First-principles data

| crystal | symmetry | case | method | remark | result |
|---|---|---|---|---|---|
| ordered GeS$_{0.4}$Se$_{0.6}$ | No. 12 | - | MACE-MPA-0 (machine-learned potential) | - | lowest zone-center optical phonon frequency (negative if imaginary) -70.78 cm⁻¹ |
| zinc-blende Si$_{0.5}$Ge$_{0.5}$ | No. 216 | - | HSE03 | - | computed minimum direct energy gap 2.394 eV |
| RuCo$_{2}$NiSi$_{8}$ | No. 47 | under biaxial strain of -0.75% in the (001) plane | DFT-PBEsol | - | volume per atom 13.1 Å³/atom |
| ordered Al$_{0.5}$Ga$_{0.5}$BP$_{2}$ | No. 111 | - | SCAN | doubtful: it includes the strain energy of another functional's geometry | E$_{f}$ -0.29 eV per atom |
| ordered Hf$_{0.75}$Ti$_{0.25}$N | No. 221 | - | DFT-PBEsol | - | N(E) within ~0.2 eV of E$_{F}$ 0.359 states/eV per atom |
| ZrTa2NbN4 | Cmmm | - | DFT-PBE | - | volume per atom 11.1 Å³/atom |
| K$_{2}$V$_{5}$O$_{13}$ | No. 107 | - | PBE+U | - | volume per atom 17.4 Å³/atom |
| Nb$_{2}$CN | No. 12 | -4.5% biaxial strain parallel to (001), zero out-of-plane strain | PET-OMat-S (machine-learned potential) | - | strain energy 115.2 meV/atom; mean in-plane stress (negative in compression) -41.13 GPa |